GGA-PBEsol predicts that Ni2GeSi(010) (P21/m) (5.1 Å slab) (remark: doubtful: it includes the strain energy of another functional's geometry) has a surface formation energy of 1.78 J/m².

SevenNet-0+D3(BJ) (machine-learned potential) predicts that the (0001) surface of α-quartz GeO2 (P3221) (7.6 Å film) has a surface formation energy of 1.01 J/m².

GGA-PBEsol predicts that SrB6(311) (Pm-3m) (3.8 Å slab) has a surface formation energy of 2.26 J/m².

GGA-PBEsol gives the (110) surface of MnPd2Li (Fm-3m) (8.5 Å film) a surface formation energy of 1.45 J/m².

MACE-MPA-0 (machine-learned potential) gives PdNi(10-11) (R-3m) (4.6 Å slab) a surface formation energy of 1.54 J/m².

PBEsol+D3 predicts that GaAs(0001) (R-3m) (13.3 Å slab) (remark: doubtful: it includes the strain energy of another functional's geometry) has a surface formation energy of 1.40 J/m². When GaAs (zinc-blende, F-43m) is measured, the surface energy is 0.86 J/m² ((110) face).

PET-OMat-S (machine-learned potential) gives the (010) surface of Mn2V2O7 (C2/m) (8.5 Å film) a surface formation energy of 0.60 J/m².

BLYP predicts that InAlN2(110) (I-42d) (6.6 Å slab) (remark: doubtful: it includes the strain energy of another functional's geometry) has a surface formation energy of 1.58 J/m².

BLYP gives NaCl-type LaSe(001) (9.2 Å slab) (remark: doubtful: it includes the strain energy of another functional's geometry) a surface formation energy of 0.36 J/m².

GGA-PBEsol gives PtNiGeSi(010) (Pmc21) (5.9 Å slab) a surface formation energy of 1.96 J/m².

GGA-PBEsol gives CoNiSi2(010) (Pmc21) (17.3 Å slab) a surface formation energy of 3.29 J/m².

DFT-LDA predicts that thortveitite-type Y2Si2O7(110) (16.3 Å slab) (remark: doubtful: it includes the strain energy of another functional's geometry) has a surface formation energy of 1.23 J/m².